formula & system & functional & distance from C to B (the nearest B) [Å] & stretching force constant between C and B (the nearest B) [eV/Å²] & distance from C to P (the 2 nearest P) [Å] & stretching force constant between C and P (the 2 nearest P) [eV/Å²] \\
\hline
zinc blende boron phosphide & carbon at an interstitial site (C_i), charge +1, 1 unpaired electron & DFT-r2SCAN & 1.44 & 31.6 & 1.75 & 17.6 \\